crystal	space group	system	lab value	theory	result
TaNbC2	R-3m, rhombohedral	-	-	PBEsol	unit-cell parameter a 3.144 angstrom; length of lattice vector c 15.40 angstrom; density 11.25 g/cm^3; average nearest-neighbor distance ⟨dNN⟩ 2.218 angstrom; minimum distance between any two atoms 2.214 angstrom
Be2ZnCdO4	Pm, monoclinic	-	-	PBEsol	unit-cell parameter a 4.715 angstrom; cell length b 2.937 angstrom; length of lattice vector c 5.664 angstrom
TiNbRu2	P4/mmm, tetragonal	gold replacing ruthenium (AuRu), substituted fraction x = 1/16	-	PBEsol	unit-cell parameter a 4.394 angstrom; length of lattice vector c 3.104 angstrom; change in cell volume per atom 1.055 %
Ag2Cu2Al	R3m	-	-	PBEsol	unit-cell parameter a 2.785 angstrom; length of lattice vector c 32.05 angstrom
MgCd3O4	Amm2	-	-	r2SCAN	unit-cell parameter a 3.513 angstrom; cell length b 8.686 angstrom; length of lattice vector c 8.319 angstrom
HfTi2N3	P2/m, monoclinic	-	-	PBE	unit-cell parameter a 5.347 angstrom; cell length b 3.093 angstrom; length of lattice vector c 7.546 angstrom
HfZrN2	P-1, triclinic	-	-	PBE	unit-cell parameter a 3.236 angstrom; cell length b 5.588 angstrom; length of lattice vector c 5.608 angstrom
HfSiO4	P63mc	-	-	PBE	unit-cell parameter a 5.834 angstrom; length of lattice vector c 9.505 angstrom
kieserite-type MgH2SeO5	-	-	-	PBEsol	unit-cell parameter a 6.868 angstrom; cell length b 8.222 angstrom; length of lattice vector c 7.643 angstrom
HfSiC2	R3m, rhombohedral	arsenic replacing carbon (AsC) (next to 1 Hf and 3 Si), substituted fraction x = 1/14	-	LDA	unit-cell parameter a 3.310 angstrom; length of lattice vector c 16.70 angstrom; average distance from the dopant site to its 4 nearest neighbors 2.502 angstrom; change in cell volume per atom 3.708 %
InGaAsSb	Pmm2, orthorhombic	-	-	r2SCAN	unit-cell parameter a 4.296 angstrom; cell length b 4.336 angstrom; length of lattice vector c 6.161 angstrom
eta2-AlCu	-	-	density = 5.31 g/cm³ (η)	LDA	unit-cell parameter a 11.82 angstrom; cell length b 4.017 angstrom; length of lattice vector c 6.767 angstrom; density 5.703 g/cm^3; average nearest-neighbor distance ⟨dNN⟩ 2.418 angstrom; cell angle beta (conventional cell) 124.9 degrees
Ge3Si	P-1, triclinic	manganese replacing silicon (MnSi), substituted fraction x = 1/8	-	r2SCAN	unit-cell parameter a 3.995 angstrom; cell length b 6.885 angstrom; length of lattice vector c 6.867 angstrom; average distance from the dopant site to its 4 nearest neighbors 2.439 angstrom; change in cell volume per atom 0.704 %
NaScAg2As2	P-62m	Zr substituting for Sc, 1 in 6	-	PBE	unit-cell parameter a 6.985 angstrom; length of lattice vector c 8.608 angstrom; average distance from the dopant site to its 15 nearest neighbors 3.223 angstrom; change in cell volume per atom 0.063 %
LiGa3	Pm-3m, cubic	-	-	PBEsol	unit-cell parameter a 3.994 angstrom; density 5.635 g/cm^3; average nearest-neighbor distance ⟨dNN⟩ 2.824 angstrom; minimum distance between any two atoms 2.824 angstrom
HfZrTi2O8	Cmm2, orthorhombic	bismuth replacing hafnium (BiHf), substituted fraction x = 1/4	-	r2SCAN	unit-cell parameter a 6.702 angstrom; cell length b 6.710 angstrom; length of lattice vector c 6.242 angstrom; average distance from the dopant site to its 6 nearest neighbors 2.190 angstrom; change in cell volume per atom 1.380 %
Sr4PtAu3As4	P63/mmc, hexagonal	-	-	PBE	unit-cell parameter a 8.900 angstrom; length of lattice vector c 8.800 angstrom
Mg6S4TeSe	P3, trigonal	-	-	PBEsol	unit-cell parameter a 7.177 angstrom; length of lattice vector c 6.626 angstrom
RuNiAl2	P4mm, tetragonal	-	-	PBE	unit-cell parameter a 2.999 angstrom; length of lattice vector c 17.20 angstrom
WMoSe4	Pmmn, orthorhombic	-	-	rev-vdW-DF2	unit-cell parameter a 3.303 angstrom; cell length b 13.08 angstrom; length of lattice vector c 5.721 angstrom; density 8.005 g/cm^3; average nearest-neighbor distance ⟨dNN⟩ 2.539 angstrom; mean interlayer d-spacing 6.540 angstrom
W4Ge3Si5	Cm	-	-	PBEsol	unit-cell parameter a 8.586 angstrom; cell length b 3.241 angstrom; length of lattice vector c 12.57 angstrom
VBrCl	Cm, monoclinic	selenium replacing bromine (Se_Br), substituted fraction x = 1/12	-	PBE+D3(BJ)	unit-cell parameter a 6.036 angstrom; cell length b 3.665 angstrom; length of lattice vector c 5.999 angstrom; average distance from the dopant site to its 3 nearest neighbors 2.467 angstrom; change in cell volume per atom -0.618 %
KCuMnS2	I-4m2, tetragonal	-	-	PBEsol	unit-cell parameter a 3.880 angstrom; length of lattice vector c 13.12 angstrom; density 3.728 g/cm^3; average nearest-neighbor distance ⟨dNN⟩ 2.574 angstrom; minimum distance between any two atoms 2.384 angstrom
antifluorite K2PtCl6	Fm-3m	Cs substituting for K, 1 in 8	-	PBEsol	unit-cell parameter a 9.772 angstrom; average distance from the dopant site to its 12 nearest neighbors 3.527 angstrom; change in cell volume per atom 1.897 %